Relaxed structures from a DFT study of the ligand transfer F* + TiCl4 → Cl* + TiFCl3, which hands Cl to the added Zn atom (originally bonded to 5 F) on ZnF2(110) with one added ZnF2 unit

They can include metastable forms and reference structures, such as a clean host or a free molecule. Learned potentials proposed many of the starting structures, and made any amorphous part.

A slab (Cl4F98TiZn49), relaxed in r2SCAN+rVV10 with the first 40 atoms held:
152
Lattice="13.2354 0 0 6.6177 12.4841 0 0 0 25" pbc="T T F"
F 0.038 0 6
F 6.654 0 6
F 6.655 3.121 6
F 13.273 3.121 6
F 6.655 6.242 6
F 13.272 6.242 6
F 6.656 9.364 6
F 13.272 9.363 6
F 4.474 1.561 6.997
F 11.092 1.561 6.997
F 4.474 4.682 6.997
F 11.091 4.682 6.997
F 4.474 7.803 6.997
F 11.091 7.803 6.997
F 11.091 10.924 6.997
F 17.709 10.924 6.997
Zn 6.56 1.561 7.133
Zn 13.178 1.561 7.133
Zn 6.56 4.682 7.133
Zn 13.178 4.682 7.133
Zn 6.56 7.803 7.133
Zn 13.178 7.803 7.133
Zn 6.56 10.924 7.133
Zn 13.178 10.924 7.133
F 2.024 1.561 7.246
F 8.642 1.561 7.245
F 8.642 4.682 7.246
F 15.259 4.682 7.246
F 8.642 7.803 7.246
F 15.259 7.803 7.245
F 8.642 10.924 7.246
F 15.259 10.924 7.246
Zn 3.267 0 7.311
Zn 9.885 0 7.311
Zn 3.267 3.121 7.311
Zn 9.884 3.121 7.311
Zn 9.884 6.242 7.311
Zn 16.502 6.242 7.311
Zn 9.884 9.363 7.311
Zn 16.502 9.363 7.311
F 13.078 6.255 8.54
F 13.075 9.35 8.542
F 13.084 -0.001 8.558
F 6.465 3.121 8.558
F 13.081 3.127 8.556
F 6.465 6.244 8.559
F 6.463 9.362 8.559
F 13.082 12.478 8.556
F 10.008 0.024 9.265
F 3.393 3.119 9.262
F 10.006 3.131 9.278
F 3.365 6.249 9.266
F 10.028 6.251 9.278
F 10.029 9.349 9.286
F 16.604 9.357 9.263
F 10.01 12.457 9.267
F 1.317 1.557 10.432
F 14.555 4.677 10.422
F 14.549 10.926 10.423
Zn 3.301 1.556 10.541
F 7.932 1.567 10.457
F 7.929 4.684 10.476
Zn 13.221 6.22 10.498
F 7.933 7.807 10.48
F 14.54 7.803 10.505
Zn 13.223 9.386 10.507
F 7.936 10.917 10.465
Zn 16.54 10.93 10.533
Zn 6.612 0.014 10.556
F 5.284 1.56 10.647
Zn 9.92 1.577 10.599
Zn 6.607 3.125 10.56
Zn 13.229 3.106 10.559
Zn 3.303 4.678 10.554
F 5.279 4.684 10.638
Zn 9.92 4.671 10.609
Zn 6.612 6.246 10.558
F 5.28 7.807 10.64
Zn 9.927 7.815 10.618
Zn 16.539 7.802 10.559
Zn 6.61 9.363 10.563
Zn 9.92 10.907 10.609
F 18.52 10.924 10.645
Zn 19.849 12.479 10.562
F 11.912 1.556 10.669
F 11.924 4.674 10.666
F 11.948 7.806 10.734
F 11.916 10.926 10.667
F 3.216 0.029 11.847
F 9.872 6.245 11.848
F 16.437 12.45 11.845
F 3.209 3.128 11.86
F 9.859 3.101 11.906
F 16.464 6.24 11.863
F 9.866 9.378 11.929
F 16.457 9.365 11.853
F 13.472 6.151 12.521
F 13.43 9.454 12.539
F 0.12 0.002 12.56
F 6.745 0.013 12.558
F 6.661 3.108 12.557
F 13.428 3.103 12.561
F 6.624 6.248 12.553
F 6.678 9.379 12.559
Zn 13.382 7.795 13.603
F 11.267 4.684 13.724
Zn 3.354 0.03 13.802
F 11.209 1.522 13.835
Zn 3.299 3.133 13.811
Zn 3.39 6.237 13.808
Zn 9.951 6.217 13.837
F 11.319 7.753 13.754
Zn 16.609 9.37 13.798
F 11.245 10.977 13.805
Zn 16.555 12.469 13.796
F 4.574 1.583 13.934
Zn 9.97 3.118 13.933
F 8.701 4.682 13.877
F 8.728 7.767 13.92
F 17.802 10.936 13.935
F 8.714 1.495 14.029
Zn 6.658 1.56 13.999
Zn 13.257 1.572 13.999
F 4.559 4.655 13.951
Zn 6.667 4.673 13.973
Zn 13.266 4.682 13.951
F 4.574 7.81 13.978
Zn 6.689 7.802 13.984
F 15.352 7.796 14.041
Zn 9.914 9.394 13.958
Zn 6.67 10.946 13.994
Zn 13.256 10.951 13.973
F 2.109 1.593 14.13
F 15.326 10.867 14.134
F 8.73 11.018 14.057
F 15.326 4.743 14.152
F 13.179 0.022 15.139
F 6.624 3.121 15.132
F 13.172 3.176 15.131
F 6.602 6.233 15.119
F 13.078 6.438 15.117
F 13.159 9.198 15.118
F 6.628 9.371 15.112
F 13.203 12.461 15.148
F 10.392 9.112 15.81
F 10.413 6.097 15.906
Zn 11.876 7.942 15.988
Cl 9.922 3.23 16.345
Ti 10.803 5.061 17.453
Cl 11.956 7.14 18.075
Cl 12.516 3.958 18.208
Cl 9.321 5.198 19.011

A slab (Cl4F98TiZn49), relaxed in r2SCAN+rVV10 with the first 40 atoms held:
152
Lattice="13.2354 0 0 6.6177 12.4841 0 0 0 25" pbc="T T F"
F 0.038 0 6
F 6.654 0 6
F 6.655 3.121 6
F 13.273 3.121 6
F 6.655 6.242 6
F 13.272 6.242 6
F 6.656 9.364 6
F 13.272 9.363 6
F 4.474 1.561 6.997
F 11.092 1.561 6.997
F 4.474 4.682 6.997
F 11.091 4.682 6.997
F 4.474 7.803 6.997
F 11.091 7.803 6.997
F 11.091 10.924 6.997
F 17.709 10.924 6.997
Zn 6.56 1.561 7.133
Zn 13.178 1.561 7.133
Zn 6.56 4.682 7.133
Zn 13.178 4.682 7.133
Zn 6.56 7.803 7.133
Zn 13.178 7.803 7.133
Zn 6.56 10.924 7.133
Zn 13.178 10.924 7.133
F 2.024 1.561 7.246
F 8.642 1.561 7.245
F 8.642 4.682 7.246
F 15.259 4.682 7.246
F 8.642 7.803 7.246
F 15.259 7.803 7.245
F 8.642 10.924 7.246
F 15.259 10.924 7.246
Zn 3.267 0 7.311
Zn 9.885 0 7.311
Zn 3.267 3.121 7.311
Zn 9.884 3.121 7.311
Zn 9.884 6.242 7.311
Zn 16.502 6.242 7.311
Zn 9.884 9.363 7.311
Zn 16.502 9.363 7.311
F 13.085 3.135 8.547
F 13.072 9.346 8.541
F 19.694 12.48 8.548
F 6.464 3.126 8.559
F 6.46 6.244 8.558
F 13.083 6.257 8.555
F 6.458 9.36 8.554
F 13.075 12.478 8.551
F 10.012 0.019 9.265
F 3.383 3.133 9.262
F 10.018 3.15 9.285
F 3.362 6.246 9.27
F 10.039 6.238 9.287
F 10.046 9.336 9.281
F 16.597 9.353 9.267
F 10.027 12.462 9.258
F 1.321 1.544 10.394
F 7.935 1.571 10.429
F 7.939 10.908 10.44
F 14.549 10.929 10.403
Zn 6.617 0.022 10.547
Zn 3.306 1.563 10.534
Zn 13.232 3.099 10.525
F 7.939 4.693 10.478
F 14.549 4.699 10.465
Zn 13.219 6.226 10.533
F 7.934 7.802 10.461
F 14.533 7.794 10.525
Zn 13.227 9.389 10.498
Zn 16.537 10.929 10.54
Zn 6.612 12.471 10.541
F 11.911 1.549 10.645
F 5.292 1.571 10.649
Zn 9.921 1.582 10.594
Zn 6.621 3.132 10.565
Zn 3.306 4.684 10.568
F 5.283 4.683 10.648
Zn 6.614 6.243 10.557
F 5.279 7.803 10.645
Zn 9.926 7.789 10.612
Zn 16.539 7.8 10.562
Zn 6.612 9.356 10.553
Zn 9.925 10.908 10.581
F 18.517 10.912 10.645
Zn 9.927 4.678 10.665
F 11.936 4.682 10.688
F 11.923 10.931 10.666
F 11.955 7.805 10.77
F 3.226 0.027 11.816
F 16.412 12.451 11.843
F 3.207 3.126 11.855
F 9.825 3.087 11.918
F 16.457 6.249 11.875
F 9.878 6.265 11.897
F 9.868 9.367 11.893
F 16.429 9.356 11.862
F 6.789 0.043 12.548
F 13.456 3.047 12.497
F 6.692 9.35 12.549
F 13.463 9.485 12.521
F 6.732 12.45 12.529
F 6.716 3.118 12.563
F 6.642 6.242 12.553
F 13.444 6.197 12.643
F 11.292 4.691 13.565
Zn 13.347 7.865 13.629
F 11.242 1.496 13.746
F 11.252 10.966 13.73
Zn 3.403 0.029 13.771
Zn 3.314 3.119 13.813
Zn 3.386 6.22 13.823
Zn 16.558 9.352 13.811
Zn 16.575 12.467 13.795
F 4.614 1.592 13.899
Zn 13.278 4.542 13.874
F 4.571 4.645 13.938
Zn 10.009 6.218 13.935
F 8.748 7.762 13.916
F 11.367 7.81 13.871
Zn 9.834 9.425 13.879
F 17.788 10.901 13.905
Zn 13.26 10.989 13.936
Zn 13.289 1.465 13.952
Zn 6.699 1.58 14.013
Zn 10.029 3.119 13.954
Zn 6.699 4.671 13.989
F 8.745 4.686 13.959
F 4.533 7.809 13.976
Zn 6.689 7.775 13.975
Zn 6.651 10.897 13.98
F 8.703 11.059 13.957
F 8.762 1.504 14.119
F 2.149 1.551 14.093
F 15.333 4.724 14.122
F 15.285 7.76 14.116
F 15.319 10.872 14.147
F 13.314 3.034 15.063
F 6.638 3.127 15.148
F 6.569 6.23 15.118
F 13.117 9.238 15.092
F 6.645 9.334 15.104
F 19.764 12.435 15.13
F 13.176 12.469 15.138
F 12.843 5.761 15.457
F 10.195 9.457 15.786
F 10.518 6.475 15.923
Zn 11.618 8.335 16.126
Cl 10.523 3.417 16.255
Ti 11.734 5.273 17.053
Cl 12.732 7.492 17.788
Cl 13.376 4.184 17.987
Cl 10.377 5.49 18.766

A slab (Cl4F98TiZn49), relaxed in r2SCAN+rVV10 with the first 40 atoms held:
152
Lattice="13.2354 0 0 6.6177 12.4841 0 0 0 25" pbc="T T F"
F 0.038 0 6
F 6.654 0 6
F 6.655 3.121 6
F 13.273 3.121 6
F 6.655 6.242 6
F 13.272 6.242 6
F 6.656 9.364 6
F 13.272 9.363 6
F 4.474 1.561 6.997
F 11.092 1.561 6.997
F 4.474 4.682 6.997
F 11.091 4.682 6.997
F 4.474 7.803 6.997
F 11.091 7.803 6.997
F 11.091 10.924 6.997
F 17.709 10.924 6.997
Zn 6.56 1.561 7.133
Zn 13.178 1.561 7.133
Zn 6.56 4.682 7.133
Zn 13.178 4.682 7.133
Zn 6.56 7.803 7.133
Zn 13.178 7.803 7.133
Zn 6.56 10.924 7.133
Zn 13.178 10.924 7.133
F 2.024 1.561 7.246
F 8.642 1.561 7.245
F 8.642 4.682 7.246
F 15.259 4.682 7.246
F 8.642 7.803 7.246
F 15.259 7.803 7.245
F 8.642 10.924 7.246
F 15.259 10.924 7.246
Zn 3.267 0 7.311
Zn 9.885 0 7.311
Zn 3.267 3.121 7.311
Zn 9.884 3.121 7.311
Zn 9.884 6.242 7.311
Zn 16.502 6.242 7.311
Zn 9.884 9.363 7.311
Zn 16.502 9.363 7.311
F 13.086 3.136 8.543
F 13.085 6.265 8.544
F 13.084 9.341 8.544
F 13.086 12.47 8.543
F 6.467 3.127 8.551
F 6.466 6.248 8.556
F 6.466 9.358 8.556
F 19.703 12.479 8.55
F 3.367 3.145 9.258
F 10.012 3.157 9.259
F 10.037 6.284 9.293
F 16.554 6.27 9.294
F 10.037 9.322 9.293
F 16.554 9.335 9.293
F 10.012 12.449 9.259
F 16.603 12.461 9.258
F 1.312 1.539 10.417
F 7.93 1.582 10.417
Zn 6.605 0.035 10.529
Zn 3.299 1.55 10.512
Zn 9.917 1.571 10.513
Zn 13.223 3.086 10.529
F 7.931 4.691 10.456
F 14.539 4.669 10.471
Zn 13.218 6.206 10.492
F 7.936 7.803 10.499
Zn 13.219 9.399 10.492
F 7.931 10.915 10.456
F 14.539 10.936 10.47
F 11.902 1.544 10.6
F 5.284 1.578 10.601
Zn 6.603 3.138 10.559
Zn 3.296 4.698 10.593
F 5.275 4.686 10.628
Zn 9.915 4.71 10.59
F 11.918 4.667 10.642
Zn 6.604 6.246 10.554
F 5.276 7.803 10.641
F 14.513 7.802 10.617
Zn 6.603 9.36 10.553
Zn 9.915 10.896 10.59
F 11.918 10.938 10.642
Zn 16.531 10.907 10.592
F 18.51 10.919 10.627
Zn 19.838 12.468 10.559
Zn 9.919 7.803 10.693
Zn 16.534 7.802 10.659
F 11.954 7.803 10.795
F 3.255 0.016 11.832
F 9.845 0.034 11.82
F 3.226 3.087 11.82
F 9.873 3.105 11.832
F 9.887 6.207 11.929
F 16.46 6.227 11.938
F 9.886 9.398 11.928
F 16.46 9.378 11.937
F 6.704 0.114 12.525
F 13.322 3.007 12.526
F 13.33 6.085 12.549
F 6.651 6.21 12.541
F 6.651 9.396 12.54
F 13.33 9.521 12.548
F 0.087 0.006 12.557
F 6.705 3.115 12.558
Zn 13.143 7.803 13.413
F 11.254 7.802 13.715
Zn 9.935 0.053 13.771
Zn 3.316 3.067 13.772
Zn 9.986 3.138 13.79
F 4.521 7.803 13.821
F 8.651 7.802 13.845
Zn 9.987 12.466 13.79
F 4.592 1.533 13.94
F 11.209 1.588 13.94
Zn 13.273 4.546 13.875
F 4.573 4.569 13.896
F 15.279 4.614 13.879
F 11.277 4.665 13.887
Zn 3.405 6.171 13.943
Zn 6.621 7.803 13.934
Zn 16.64 9.433 13.942
F 11.277 10.939 13.885
F 15.278 10.992 13.877
F 17.809 11.035 13.895
Zn 13.273 11.058 13.875
Zn 13.281 1.514 14.026
Zn 6.664 1.607 14.026
F 8.721 4.611 13.992
Zn 6.662 4.679 13.989
Zn 9.909 6.242 13.977
F 15.172 7.803 13.977
Zn 9.908 9.363 13.977
Zn 6.662 10.926 13.988
F 8.721 10.994 13.993
F 2.12 1.534 14.087
F 8.738 1.586 14.087
F 13.264 3.125 15.14
F 6.531 6.254 15.096
F 6.533 9.352 15.097
F 13.263 12.48 15.14
F 6.6 3.142 15.164
F 13.393 6.529 15.195
F 13.394 9.078 15.193
F 19.831 12.463 15.163
F 10.119 6.371 15.887
F 10.123 9.234 15.886
Ti 14.51 7.804 16.069
Cl 16.159 6.176 16.29
Cl 16.158 9.433 16.289
Zn 10.026 7.803 17.106
Cl 13.645 7.804 18.036
Cl 10.014 7.801 19.189

A slab (ClF97Zn49), relaxed in r2SCAN+rVV10 with the first 40 atoms held:
147
Lattice="13.2354 0 0 6.6177 12.4841 0 0 0 25" pbc="T T F"
F 0.038 0 6
F 6.654 0 6
F 6.655 3.121 6
F 13.273 3.121 6
F 6.655 6.242 6
F 13.272 6.242 6
F 6.656 9.364 6
F 13.272 9.363 6
F 4.474 1.561 6.997
F 11.092 1.561 6.997
F 4.474 4.682 6.997
F 11.091 4.682 6.997
F 4.474 7.803 6.997
F 11.091 7.803 6.997
F 11.091 10.924 6.997
F 17.709 10.924 6.997
Zn 6.56 1.561 7.133
Zn 13.178 1.561 7.133
Zn 6.56 4.682 7.133
Zn 13.178 4.682 7.133
Zn 6.56 7.803 7.133
Zn 13.178 7.803 7.133
Zn 6.56 10.924 7.133
Zn 13.178 10.924 7.133
F 2.024 1.561 7.246
F 8.642 1.561 7.245
F 8.642 4.682 7.246
F 15.259 4.682 7.246
F 8.642 7.803 7.246
F 15.259 7.803 7.245
F 8.642 10.924 7.246
F 15.259 10.924 7.246
Zn 3.267 0 7.311
Zn 9.885 0 7.311
Zn 3.267 3.121 7.311
Zn 9.884 3.121 7.311
Zn 9.884 6.242 7.311
Zn 16.502 6.242 7.311
Zn 9.884 9.363 7.311
Zn 16.502 9.363 7.311
F 13.079 3.144 8.541
F 13.084 9.341 8.545
F 6.463 0.002 8.554
F 13.081 0 8.553
F 6.461 3.125 8.554
F 6.462 6.244 8.557
F 13.088 6.242 8.562
F 6.465 9.358 8.558
F 10.01 0.003 9.261
F 3.357 3.132 9.267
F 10.036 3.155 9.266
F 3.339 6.241 9.271
F 10.041 6.267 9.29
F 10.021 9.325 9.288
F 16.588 9.353 9.27
F 10.01 12.463 9.261
F 1.316 1.543 10.393
F 7.934 1.574 10.434
F 14.559 10.949 10.395
Zn 3.302 1.557 10.543
Zn 9.918 1.563 10.543
Zn 13.227 3.087 10.5
F 7.933 4.688 10.456
F 14.528 4.701 10.535
Zn 13.21 6.241 10.547
F 7.933 7.795 10.499
F 14.528 7.78 10.541
Zn 13.223 9.4 10.502
F 7.927 10.911 10.46
Zn 6.61 0.019 10.566
F 11.906 1.545 10.622
F 5.286 1.575 10.648
Zn 6.611 3.131 10.556
Zn 3.298 4.681 10.567
F 5.274 4.677 10.631
Zn 9.924 4.703 10.592
Zn 6.606 6.24 10.557
F 5.273 7.797 10.629
Zn 16.532 7.804 10.565
Zn 6.606 9.355 10.557
Zn 9.917 10.903 10.589
F 11.914 10.946 10.631
Zn 16.535 10.927 10.566
F 18.512 10.92 10.635
Zn 6.611 12.468 10.564
F 11.945 4.684 10.74
Zn 9.922 7.802 10.687
F 11.948 7.796 10.751
F 3.209 0.03 11.829
F 9.867 3.099 11.837
F 9.839 0 11.858
F 3.195 3.128 11.864
F 9.88 6.201 11.914
F 16.461 6.242 11.866
F 9.89 9.398 11.912
F 16.441 9.358 11.871
F 13.413 2.961 12.482
F 6.613 6.213 12.55
F 6.626 9.365 12.547
F 13.459 9.531 12.474
F 6.771 0.041 12.566
F 6.712 3.13 12.552
F 6.702 12.48 12.567
F 13.382 6.216 12.754
Zn 13.277 4.491 13.722
F 11.316 7.786 13.685
Zn 13.264 7.985 13.683
Zn 3.353 0.009 13.789
Zn 3.325 3.122 13.822
Zn 9.976 3.112 13.799
F 11.294 4.63 13.827
Zn 3.346 6.244 13.813
F 8.695 7.8 13.806
Zn 16.55 9.367 13.829
F 11.246 10.989 13.814
Zn 16.58 12.48 13.816
F 4.581 1.575 13.884
F 11.218 1.557 13.922
F 17.805 10.92 13.917
Zn 13.287 1.482 14.038
Zn 6.667 1.588 13.99
F 8.746 4.612 14.001
F 4.53 4.674 13.972
Zn 6.678 4.685 13.991
Zn 9.96 6.248 13.955
F 4.524 7.816 13.985
Zn 6.676 7.798 13.958
Zn 9.971 9.369 13.955
Zn 6.673 10.894 13.998
F 8.715 10.999 13.969
Zn 13.262 10.994 14.043
F 8.756 1.549 14.093
F 2.125 1.577 14.132
F 15.282 4.722 14.097
F 15.272 7.761 14.08
F 15.351 10.917 14.139
F 6.572 3.137 15.127
F 13.248 3.144 15.069
F 6.614 6.249 15.111
F 6.615 9.333 15.124
F 13.215 9.317 15.051
F 6.606 0.053 15.166
F 19.801 12.436 15.17
F 10.247 6.384 15.849
F 10.062 9.25 15.865
Zn 10.097 7.821 17.081
Cl 10.129 7.729 19.158
